Relaxed structures from a DFT study of an O vacancy near the interface of SiO2 on Si(111)

They can include metastable forms and reference structures, such as a clean host or a free molecule. Learned potentials proposed many of the starting structures, and made any amorphous part.

A periodic cell (H6O84Si182), relaxed in r2SCAN:
272
Lattice="11.5491 0 0 0 13.3358 0 -0.2515 0.7446 30.4363" pbc="T T T"
Si 7.576 0.207 0.622
Si 9.537 3.629 0.564
Si 11.427 0.288 0.68
Si 1.954 3.455 0.719
Si 0.027 6.896 0.712
Si 3.75 6.937 0.717
Si 1.848 10.277 0.707
Si 5.601 10.337 0.689
Si 9.585 10.263 0.652
Si 3.77 0.393 0.755
Si 5.667 3.6 0.801
Si 7.615 6.848 0.827
Si 7.587 9.165 1.329
Si 7.637 2.463 1.384
Si 11.457 2.511 1.431
Si 1.839 12.524 1.418
Si 9.52 12.479 1.446
Si 1.894 5.72 1.471
Si 9.607 5.81 1.482
Si 11.486 9.135 1.47
Si 3.746 9.154 1.512
Si 5.655 12.525 1.506
Si 5.654 5.819 1.562
Si 3.813 2.5 1.736
Si 7.612 9.156 3.739
Si 7.638 2.469 3.778
Si 11.467 2.493 3.811
Si 1.868 5.773 3.84
Si 9.581 5.803 3.837
Si 11.471 9.138 3.826
Si 1.841 12.497 3.799
Si 9.535 12.48 3.81
Si 5.679 5.82 3.898
Si 3.767 9.15 3.859
Si 5.679 12.498 3.86
Si 3.785 2.485 4.029
Si 9.548 1.367 4.603
Si 7.634 4.695 4.594
Si 11.484 4.694 4.645
Si 1.842 8.014 4.608
Si 9.528 8.042 4.591
Si 5.706 8.057 4.624
Si 3.749 11.38 4.634
Si 7.612 11.361 4.596
Si 11.466 11.371 4.596
Si 1.819 1.361 4.654
Si 5.735 1.367 4.673
Si 3.773 4.717 4.719
Si 1.829 1.355 7.015
Si 5.722 1.36 7.02
Si 9.548 1.364 6.97
Si 3.776 4.709 7.049
Si 7.634 4.702 6.959
Si 11.481 4.698 6.997
Si 1.849 8.023 6.966
Si 5.708 8.049 6.985
Si 9.54 8.038 6.967
Si 3.761 11.371 7
Si 7.625 11.358 6.966
Si 11.467 11.366 6.964
Si 7.638 0.237 7.777
Si 11.45 0.239 7.788
Si 3.773 0.258 7.793
Si 1.844 3.583 7.794
Si 5.72 3.592 7.773
Si 9.547 3.588 7.758
Si 3.778 6.939 7.78
Si 7.62 6.923 7.774
Si 11.47 6.929 7.763
Si 1.829 10.241 7.764
Si 5.697 10.266 7.78
Si 9.546 10.255 7.773
Si 1.85 3.585 10.144
Si 5.728 3.59 10.121
Si 9.549 3.593 10.112
Si -0.065 6.927 10.127
Si 3.781 6.925 10.13
Si 7.622 6.925 10.145
Si 1.827 10.228 10.127
Si 5.704 10.26 10.144
Si 9.551 10.255 10.146
Si 7.632 13.573 10.133
Si 11.45 13.571 10.15
Si 3.776 0.256 10.163
Si -0.091 2.472 10.898
Si 3.797 2.505 10.907
Si 7.642 2.46 10.907
Si 1.86 5.81 10.924
Si 5.691 5.8 10.928
Si 9.561 5.82 10.897
Si 3.769 9.143 10.905
Si 7.63 9.151 10.943
Si 1.835 12.449 10.897
Si 5.708 12.477 10.948
Si 11.451 9.128 10.972
Si 9.525 12.467 10.975
Si -0.082 2.472 13.243
Si 9.579 5.822 13.246
Si 1.829 12.428 13.244
Si 3.814 2.529 13.258
Si 7.659 2.458 13.26
Si 1.876 5.807 13.289
Si 5.689 5.785 13.291
Si 3.774 9.133 13.253
Si 7.638 9.149 13.314
Si 5.711 12.477 13.318
Si 11.435 9.112 13.361
Si 9.504 12.473 13.352
Si 1.883 1.353 13.865
Si 5.714 1.392 14.05
Si -0.058 4.691 14.035
Si 7.665 4.694 13.967
Si 5.704 8.02 14.011
Si 3.77 11.345 14.036
Si 9.569 1.376 14.128
Si 1.864 8.025 14.076
Si 11.428 11.356 14.092
Si 3.765 4.719 14.202
Si 9.494 7.984 14.193
Si 7.592 11.342 14.215
Si 1.92 1.321 16.151
Si 7.677 4.677 16.284
Si 5.7 7.99 16.34
Si 5.707 1.395 16.398
Si -0.025 4.698 16.382
Si 1.851 8.036 16.432
Si 3.747 11.323 16.379
Si 9.594 1.404 16.518
Si 11.365 11.342 16.451
Si 9.415 7.884 16.612
Si 7.555 11.322 16.643
Si 3.761 4.726 16.652
Si 1.77 10.278 17.119
Si 0.046 13.61 17.088
Si 3.792 13.559 17.057
Si 1.807 3.438 17.163
Si 5.795 3.633 17.162
Si -0.059 6.907 17.199
Si 7.608 13.64 17.202
Si 9.606 3.675 17.254
Si 3.821 7.054 17.339
Si 5.567 10.137 17.294
Si 9.485 10.125 17.341
Si 7.374 6.723 17.395
H 3.74 13.581 18.536
O 0.497 0.463 18.674
O 1.516 2.997 18.746
O 7.449 0.56 18.828
O 6.175 3.942 18.76
O 1.698 10.347 18.755
O 9.753 3.904 18.897
O 4.141 7.474 18.936
O 5.269 9.871 18.918
O 9.579 9.924 18.99
Si 6.611 5.372 19.442
Si 0.321 6.812 19.505
Si 1.172 1.639 19.564
H 1.466 5.914 19.784
Si 4.559 8.754 19.884
O 0.671 8.3 20.105
O 8.011 11.683 20.064
Si 9.561 4.862 20.201
O 10.504 6.186 20.166
Si 1.656 9.592 20.175
Si 8.041 13.289 20.187
O 2.508 1.07 20.272
O 8.002 5.276 20.255
Si 8.928 10.396 20.392
O 9.534 13.829 20.429
O 5.406 5.578 20.543
O 3.181 9.235 20.571
O 0.117 1.954 20.742
O 5.568 8.502 21.148
O 8.011 9.269 21.092
O 1.137 10.658 21.259
O 10.07 10.769 21.447
O 7.179 13.744 21.438
Si 10.666 0.923 21.489
O 4.754 1.366 21.519
O 9.861 4.093 21.572
Si 3.159 1.453 21.692
O -0.095 12.93 21.942
Si -0.096 11.319 22.041
O 2.725 2.958 22.111
Si 6.726 9.192 22.077
Si 5.264 5.605 22.161
Si 6.008 0.878 22.398
O 1.452 6.832 22.529
O 6.703 6.157 22.634
O 6.287 10.66 22.605
O 4 6.498 22.694
O 10.112 1.782 22.753
Si 10.416 3.381 22.898
O 5.189 4.157 22.889
H 0.627 7.152 22.898
O 2.641 13.784 22.86
O 0.429 3.647 23.103
O 6.584 2.035 23.347
O 5.548 13.013 23.345
Si 1.973 3.445 23.467
O 7.107 8.452 23.489
Si 2.618 6.369 23.559
O -0.002 10.874 23.576
Si 6.024 11.59 23.899
Si 5.977 3.345 24.043
O 2.538 4.829 24.02
Si 7.045 6.918 24.003
O 9.74 4.012 24.211
Si 2.225 0.734 24.407
O 2.219 2.336 24.62
O 8.44 6.347 24.632
O 7.216 4.095 24.733
O 0.718 13.586 24.67
O 4.807 11.082 24.825
O 7.334 11.75 24.851
H 9.831 13.054 24.883
O 5.802 6.614 25.024
O 2.404 7.171 24.967
Si 0.716 10.599 24.984
O 2.293 10.914 24.966
Si 8.633 4.778 25.072
O 4.951 2.98 25.243
O 0.591 9.029 25.284
O 3.274 13.3 25.373
Si 3.533 11.712 25.599
Si 11.081 13.054 25.638
Si 1.493 7.94 26.062
O 0.005 11.553 26.08
Si 7.555 11.977 26.443
O 9.013 4.663 26.639
Si 5.736 6.275 26.615
Si 5.061 3.273 26.835
O 7.574 13.544 26.825
O 0.371 7.124 26.933
O 8.949 11.276 26.877
O 10.919 13.989 26.934
O 5.797 4.71 27.005
O 7.043 7.04 27.137
O 2.484 8.605 27.16
O 3.762 11.488 27.189
O 4.371 6.813 27.256
O 6.373 11.283 27.27
O 3.62 3.313 27.543
O 5.897 2.101 27.556
O 10.903 3.173 27.785
O 10.65 9.364 27.782
Si 7.273 1.354 27.924
O 1.544 1.786 27.9
O 8.451 2.429 27.87
Si 9.389 3.728 27.907
Si -0.056 1.68 28.026
Si 10.927 7.773 28.048
Si 3.769 8.1 28.005
O 4.897 9.249 28.012
Si 5.019 10.857 28
O 9.484 7.043 28.052
Si 9.328 10.263 28.077
Si 7.987 7.617 28.277
O 8.086 9.229 28.255
Si 2.685 2.638 28.664
O 9.222 4.468 29.342
O 7.202 0.745 29.419
O 9.486 11.11 29.442
O 11.07 1.099 29.473
O 0.02 7.59 29.514
O 3.378 7.701 29.51
O 5.066 11.366 29.522
O 3.513 1.581 29.588
O 1.992 3.819 29.558
O 7.299 7.196 29.661
H 1.616 10.972 29.65
H 5.255 4.355 29.755

A periodic cell (H6O84Si182, charge +2), relaxed in r2SCAN:
272
Lattice="11.5491 0 0 0 13.3358 0 -0.2515 0.7446 30.4363" pbc="T T T"
Si 9.537 3.622 0.576
Si 7.637 0.181 0.676
Si 11.437 0.263 0.69
Si 0.025 6.904 0.724
Si 3.757 6.916 0.724
Si 1.847 10.266 0.709
Si 5.597 10.34 0.678
Si 9.573 10.251 0.667
Si 3.778 0.372 0.801
Si 1.939 3.433 0.75
Si 5.67 3.589 0.814
Si 7.599 6.854 0.83
Si 7.579 9.164 1.345
Si 7.646 2.451 1.392
Si 11.449 2.49 1.445
Si 1.85 12.505 1.442
Si 1.893 5.709 1.468
Si 9.602 5.812 1.465
Si 3.752 9.142 1.501
Si 11.488 9.135 1.483
Si 9.559 12.45 1.505
Si 5.684 12.518 1.514
Si 5.66 5.804 1.581
Si 3.82 2.493 1.752
Si 7.619 9.154 3.747
Si 7.651 2.463 3.781
Si 11.473 2.481 3.817
Si 1.877 5.766 3.832
Si 9.588 5.802 3.822
Si 3.78 9.142 3.849
Si 11.482 9.136 3.833
Si 1.853 12.488 3.812
Si 9.561 12.467 3.849
Si 5.691 5.812 3.908
Si 5.703 12.491 3.863
Si 3.798 2.481 4.04
Si 9.56 1.359 4.611
Si 7.651 4.69 4.588
Si 11.492 4.69 4.628
Si 1.857 8.005 4.599
Si 9.54 8.037 4.585
Si 5.718 8.05 4.623
Si 3.772 11.372 4.622
Si 7.63 11.353 4.608
Si 11.493 11.359 4.619
Si 1.832 1.356 4.654
Si 5.752 1.36 4.672
Si 3.784 4.715 4.719
Si 7.656 4.7 6.948
Si 1.847 1.353 7.009
Si 5.742 1.356 7.014
Si 9.566 1.361 6.97
Si -0.051 4.697 6.977
Si 3.794 4.708 7.045
Si 1.868 8.018 6.955
Si 5.725 8.045 6.979
Si 9.559 8.035 6.957
Si -0.056 11.364 6.972
Si 3.789 11.37 6.98
Si 7.648 11.356 6.971
Si 9.569 3.587 7.74
Si -0.06 6.923 7.747
Si 1.865 10.238 7.74
Si 7.657 0.238 7.775
Si 11.473 0.239 7.783
Si 3.793 0.256 7.774
Si 1.86 3.584 7.777
Si 5.742 3.591 7.753
Si 3.797 6.937 7.772
Si 7.643 6.919 7.757
Si 5.719 10.263 7.762
Si 9.573 10.251 7.762
Si 3.801 0.255 10.137
Si 1.872 3.588 10.122
Si 5.757 3.588 10.098
Si 9.58 3.59 10.088
Si -0.039 6.925 10.11
Si 3.804 6.926 10.121
Si 7.651 6.924 10.125
Si 1.875 10.24 10.092
Si 5.732 10.261 10.116
Si 9.591 10.26 10.128
Si -0.071 13.572 10.139
Si 7.657 13.573 10.129
Si -0.063 2.473 10.878
Si 3.822 2.506 10.865
Si 7.674 2.471 10.885
Si 1.883 5.81 10.907
Si 5.721 5.799 10.896
Si 9.584 5.81 10.876
Si -0.041 9.136 10.918
Si 3.802 9.146 10.882
Si 7.663 9.156 10.894
Si 1.866 12.451 10.878
Si 5.728 12.473 10.918
Si 9.555 12.47 10.957
Si -0.049 2.471 13.218
Si 3.845 2.526 13.206
Si 7.699 2.452 13.241
Si 9.61 5.811 13.232
Si 3.803 9.151 13.23
Si 1.867 12.435 13.222
Si 1.897 5.812 13.27
Si 5.716 5.785 13.261
Si -0.003 9.145 13.291
Si 7.684 9.169 13.256
Si 5.731 12.462 13.278
Si 9.539 12.474 13.327
Si 1.92 1.36 13.831
Si 5.749 8.033 13.922
Si 5.743 1.38 13.973
Si -0.03 4.682 14.021
Si 7.678 4.695 13.963
Si 9.596 8.028 14.02
Si 3.796 11.352 14.041
Si 9.611 1.373 14.11
Si 3.791 4.711 14.142
Si 1.926 8.018 14.088
Si -0.08 11.37 14.065
Si 7.618 11.349 14.169
Si 1.973 1.331 16.112
Si 5.755 1.355 16.302
Si 7.711 4.649 16.334
Si 5.761 8.039 16.266
Si -0.004 4.687 16.37
Si 9.689 8.033 16.408
Si 3.77 11.331 16.394
Si -0.119 11.36 16.423
Si 9.65 1.377 16.499
Si 1.985 8.015 16.464
Si 3.776 4.706 16.576
Si 7.572 11.317 16.585
Si 7.708 6.915 16.774
Si 3.835 13.577 17.043
Si 1.829 3.43 17.134
Si 5.761 3.572 17.072
Si 1.803 10.261 17.14
Si 0.124 13.611 17.067
Si 7.651 13.622 17.145
Si 9.637 3.636 17.249
Si 0.048 6.887 17.182
Si 3.972 6.974 17.324
Si 5.591 10.146 17.292
Si 9.527 10.208 17.296
H 3.812 13.652 18.522
O 0.613 13.779 18.641
O 1.542 3.013 18.718
O 7.443 0.522 18.764
O 5.919 3.661 18.778
O 1.637 10.314 18.769
O 9.638 3.853 18.906
O 4.4 7.254 18.94
O 5.254 9.779 18.889
O 9.517 9.97 18.934
Si 1.223 1.647 19.54
Si 0.128 6.793 19.524
Si 4.595 8.627 19.853
Si 6.274 4.613 19.957
H 1.148 5.81 19.957
O 7.735 5.148 20.145
O 10.199 6.234 20.052
O 0.538 8.27 20.096
O 7.939 11.686 20.148
Si 8.043 13.295 20.141
Si 9.391 4.836 20.165
Si 1.615 9.497 20.158
O 2.566 1.145 20.276
O 9.581 13.733 20.289
O 3.132 8.998 20.424
Si 8.902 10.402 20.371
O 0.107 1.932 20.667
O 5.092 4.901 20.943
O 8.002 9.244 21.041
O 5.567 8.42 21.144
O 7.231 0.627 21.335
O 1.18 10.553 21.29
Si 10.675 0.858 21.381
O 10.098 10.737 21.379
O 4.786 1.519 21.542
O 9.656 4.119 21.567
Si 3.181 1.554 21.706
O -0.054 12.888 21.852
Si -0.072 11.276 22.005
O 2.707 3.057 22.108
Si 6.745 9.108 22.056
Si 6.043 0.916 22.354
Si 5.063 5.363 22.548
O 10.007 1.71 22.594
O 1.381 7.086 22.621
O 6.567 5.923 22.676
O 6.305 10.53 22.676
Si 10.296 3.298 22.822
O 3.879 6.413 22.831
O 0.316 3.541 22.937
O 2.665 13.87 22.855
H 0.676 7.613 23.008
O 5.593 12.942 23.133
O 6.596 2.003 23.401
Si 1.837 3.468 23.426
O 7.182 8.26 23.375
O 4.968 4.05 23.458
Si 2.452 6.433 23.647
O -0.022 10.87 23.551
Si 6.023 11.582 23.87
O 2.198 4.898 24.017
Si 7.05 6.773 23.976
O 9.681 3.841 24.196
Si 5.985 3.146 24.343
Si 2.192 0.786 24.398
O 2.15 2.393 24.596
O 8.447 6.197 24.566
O 0.684 13.617 24.619
O 4.774 11.165 24.789
O 7.302 11.826 24.843
O 7.224 3.967 24.927
H 9.798 13.111 24.859
O 5.817 6.562 25.023
Si 0.694 10.629 24.972
O 2.267 10.958 24.952
Si 8.659 4.667 25.113
O 2.367 7.186 25.073
O 0.578 9.062 25.296
O 3.234 13.351 25.366
O 5.115 2.587 25.568
Si 3.502 11.763 25.59
Si 11.051 13.093 25.609
O -0.037 11.588 26.044
Si 1.442 7.984 26.133
Si 7.498 12.037 26.447
O 9.134 4.658 26.65
Si 5.715 6.26 26.624
O 7.439 13.605 26.84
O 10.906 0.68 26.913
O 8.9 11.362 26.902
O 5.727 4.698 27.023
O 0.304 7.163 26.959
Si 5.097 3.205 27.07
O 7.041 6.996 27.135
O 4.356 6.856 27.217
O 2.434 8.632 27.235
O 6.327 11.287 27.234
O 3.732 11.52 27.176
O 3.608 3.286 27.64
O 8.518 2.409 27.818
O 10.589 9.401 27.772
O 1.554 1.716 27.922
O 10.962 3.162 27.863
Si 9.447 3.712 27.931
Si 7.329 1.362 28.03
Si -0.048 1.644 28.05
O 5.953 2.201 27.989
Si 3.753 8.111 28.02
O 4.86 9.277 28.026
Si 4.985 10.884 27.994
O 9.445 7.071 28.123
Si 10.875 7.82 28.08
Si 9.266 10.3 28.069
O 8.025 9.256 28.194
Si 7.94 7.643 28.279
Si 2.655 2.582 28.722
O 9.216 4.448 29.355
O 11.067 1.034 29.483
O 0.01 7.657 29.528
O 3.409 7.656 29.518
O 9.433 11.103 29.458
O 5.062 11.399 29.515
O 7.427 14 29.479
O 3.492 1.528 29.634
O 1.943 3.757 29.599
O 7.227 7.252 29.659
H 1.609 10.976 29.653
H 5.251 4.367 29.771

A periodic cell (H6O84Si182, charge +2), relaxed in r2SCAN:
272
Lattice="11.5491 0 0 0 13.3358 0 -0.2515 0.7446 30.4363" pbc="T T T"
Si 9.539 3.626 0.568
Si 9.578 10.255 0.65
Si 7.621 0.186 0.66
Si 11.436 0.275 0.682
Si 1.94 3.441 0.747
Si 0.026 6.903 0.71
Si 3.758 6.923 0.713
Si 1.849 10.273 0.705
Si 5.598 10.344 0.672
Si 3.775 0.382 0.789
Si 5.671 3.595 0.807
Si 7.606 6.853 0.809
Si 7.585 9.167 1.331
Si 7.648 2.456 1.387
Si 11.451 2.498 1.449
Si 1.849 12.514 1.439
Si 1.897 5.717 1.468
Si 9.607 5.816 1.465
Si 3.755 9.148 1.5
Si 11.491 9.138 1.475
Si 5.678 12.523 1.514
Si 9.554 12.459 1.487
Si 5.665 5.813 1.572
Si 3.823 2.501 1.75
Si 7.62 9.161 3.738
Si 7.649 2.471 3.777
Si 11.472 2.491 3.821
Si 1.876 5.775 3.833
Si 9.587 5.81 3.822
Si 11.48 9.143 3.827
Si 3.779 9.151 3.849
Si 1.852 12.498 3.81
Si 9.556 12.477 3.836
Si 5.691 5.824 3.903
Si 5.699 12.5 3.862
Si 3.797 2.49 4.037
Si 9.558 1.368 4.613
Si 7.651 4.698 4.59
Si 11.493 4.699 4.636
Si 1.857 8.015 4.603
Si 9.54 8.045 4.586
Si 5.72 8.062 4.625
Si 3.77 11.382 4.627
Si 7.63 11.362 4.605
Si 11.49 11.369 4.613
Si 1.832 1.365 4.66
Si 5.752 1.37 4.675
Si 3.786 4.725 4.719
Si 1.846 1.365 7.016
Si 5.739 1.369 7.018
Si 9.561 1.373 6.975
Si -0.054 4.707 6.987
Si 3.793 4.719 7.046
Si 7.653 4.711 6.952
Si 1.865 8.029 6.961
Si 9.557 8.046 6.961
Si 5.724 8.06 6.985
Si 3.787 11.385 6.985
Si 7.645 11.37 6.97
Si 11.489 11.376 6.968
Si 1.861 10.253 7.742
Si 3.793 0.27 7.788
Si 7.652 0.251 7.785
Si 11.469 0.251 7.785
Si 1.862 3.596 7.788
Si 5.74 3.603 7.764
Si 9.564 3.598 7.753
Si -0.063 6.933 7.757
Si 3.797 6.948 7.775
Si 7.641 6.93 7.764
Si 5.718 10.281 7.773
Si 9.57 10.264 7.762
Si -0.076 0.25 10.141
Si 7.65 0.257 10.142
Si 1.872 3.601 10.136
Si 5.753 3.604 10.111
Si 9.571 3.603 10.106
Si -0.045 6.937 10.123
Si 3.804 6.935 10.124
Si 7.646 6.936 10.133
Si 1.87 10.257 10.092
Si 5.729 10.285 10.132
Si 9.585 10.276 10.128
Si 3.8 0.275 10.155
Si -0.065 2.486 10.886
Si 3.823 2.526 10.896
Si 7.664 2.487 10.915
Si 1.882 5.824 10.919
Si 5.719 5.812 10.915
Si 9.577 5.823 10.896
Si -0.045 9.154 10.916
Si 3.798 9.158 10.875
Si 7.66 9.17 10.897
Si 1.861 12.469 10.884
Si 5.725 12.498 10.953
Si 9.549 12.485 10.961
Si -0.052 2.484 13.226
Si 3.842 2.55 13.245
Si 3.799 9.161 13.217
Si 1.859 12.454 13.229
Si 7.683 2.473 13.278
Si 1.895 5.827 13.285
Si 5.716 5.806 13.284
Si 9.597 5.823 13.255
Si -0.014 9.165 13.285
Si 7.684 9.183 13.257
Si 5.727 12.499 13.325
Si 9.533 12.491 13.331
Si 1.917 1.377 13.851
Si 5.745 8.057 13.927
Si -0.034 4.694 14.027
Si 7.667 4.712 14.015
Si 9.596 8.046 14.031
Si 3.786 11.356 14.028
Si 5.732 1.425 14.07
Si 9.604 1.39 14.114
Si 1.914 8.041 14.079
Si -0.087 11.387 14.069
Si 3.793 4.742 14.181
Si 7.619 11.358 14.176
Si 1.989 1.344 16.134
Si 5.759 8.062 16.267
Si 5.737 1.164 16.402
Si -0.005 4.671 16.373
Si 7.757 4.759 16.383
Si 9.716 8.057 16.413
Si 3.725 11.252 16.366
Si -0.133 11.403 16.426
Si 9.632 1.386 16.496
Si 1.925 8.04 16.45
Si 3.721 4.832 16.623
Si 7.594 11.26 16.585
Si 7.724 7.004 16.852
Si 3.773 13.455 17.049
Si 1.75 10.256 17.14
Si 7.698 13.528 17.146
Si 0.116 13.652 17.067
Si 1.843 3.442 17.169
Si 0.038 6.867 17.192
Si 9.637 3.636 17.278
Si 3.921 7.079 17.312
Si 5.582 10.155 17.293
Si 9.559 10.207 17.312
Si 5.775 4.061 17.395
O 5.717 2.444 17.477
H 3.763 13.516 18.53
O 0.583 0.466 18.646
O 1.537 3.024 18.745
O 7.494 0.472 18.756
O 1.619 10.316 18.771
O 9.69 3.838 18.928
O 4.353 7.323 18.928
O 5.252 9.823 18.898
O 9.549 9.966 18.95
Si 0.14 6.786 19.538
Si 1.215 1.651 19.555
Si 6.24 4.883 19.627
Si 4.586 8.674 19.859
H 1.171 5.807 19.953
O 7.749 5.151 20.064
O 10.217 6.229 20.068
O 0.555 8.266 20.104
Si 9.382 4.841 20.168
Si 1.61 9.511 20.168
O 7.95 11.66 20.163
Si 8.056 13.268 20.154
O 2.562 1.123 20.264
O 9.587 13.722 20.323
Si 8.916 10.382 20.385
O 3.136 9.055 20.451
O 0.114 1.93 20.695
O 5.135 4.975 20.771
O 8.018 9.214 21.042
O 5.571 8.427 21.13
O 7.221 0.594 21.333
O 1.17 10.565 21.297
Si 10.677 0.86 21.41
O 10.095 10.726 21.407
O 4.779 1.491 21.536
O 9.633 4.129 21.578
Si 3.176 1.528 21.696
O -0.058 12.888 21.884
Si -0.078 11.277 22.026
O 2.688 3.027 22.09
Si 6.753 9.096 22.051
Si 6.032 0.886 22.349
Si 5.097 5.349 22.396
O 10.02 1.724 22.618
O 6.58 5.938 22.616
O 1.403 7.03 22.592
O 6.319 10.522 22.663
Si 10.296 3.318 22.825
O 3.901 6.375 22.755
O 2.656 13.844 22.845
O 0.315 3.591 22.935
H 0.682 7.529 22.986
O 5.568 12.909 23.119
O 5.019 4.011 23.274
O 6.587 1.938 23.428
Si 1.838 3.458 23.414
O 7.165 8.255 23.38
Si 2.498 6.4 23.61
O -0.024 10.865 23.569
Si 7.031 6.754 23.945
Si 6.024 11.564 23.861
O 2.261 4.868 24.015
O 9.687 3.841 24.211
Si 5.968 3.152 24.268
Si 2.191 0.765 24.387
O 8.429 6.188 24.547
O 2.125 2.371 24.579
O 0.691 13.582 24.627
O 4.785 11.138 24.793
O 7.305 11.815 24.832
O 7.205 3.959 24.879
H 9.806 13.079 24.872
O 5.806 6.529 25
O 2.397 7.174 25.032
Si 0.704 10.612 24.981
O 2.276 10.946 24.954
Si 8.636 4.66 25.097
O 0.594 9.041 25.284
O 3.247 13.34 25.352
O 5.035 2.687 25.491
Si 3.514 11.752 25.583
Si 11.06 13.067 25.62
Si 1.47 7.96 26.103
O -0.022 11.565 26.065
Si 7.513 12.021 26.433
O 9.082 4.647 26.645
Si 5.728 6.256 26.606
O 7.475 13.589 26.827
O 10.917 0.665 26.918
O 0.335 7.145 26.946
O 8.913 11.338 26.884
Si 5.085 3.227 27.018
O 5.76 4.701 27.031
O 7.045 7.02 27.106
O 4.372 6.846 27.215
O 2.457 8.619 27.205
O 6.343 11.285 27.236
O 3.744 11.518 27.172
O 3.613 3.316 27.636
O 10.948 3.165 27.828
O 10.609 9.388 27.762
O 1.556 1.74 27.911
O 5.933 2.17 27.885
O 8.507 2.403 27.853
Si 9.431 3.711 27.922
Si 7.314 1.352 28.003
Si -0.046 1.655 28.034
Si 3.767 8.106 28.006
O 4.872 9.273 28.024
Si 4.996 10.881 27.988
O 9.46 7.06 28.083
Si 10.894 7.803 28.056
Si 9.287 10.289 28.058
O 8.047 9.248 28.206
Si 7.957 7.635 28.257
Si 2.659 2.603 28.71
O 9.229 4.455 29.349
O 9.456 11.104 29.443
O 11.075 1.061 29.478
O 0.009 7.638 29.515
O 3.409 7.662 29.508
O 5.065 11.398 29.51
O 7.365 14.004 29.465
O 3.493 1.547 29.626
O 1.943 3.772 29.596
O 7.254 7.23 29.642
H 1.612 10.984 29.649
H 5.253 4.364 29.764
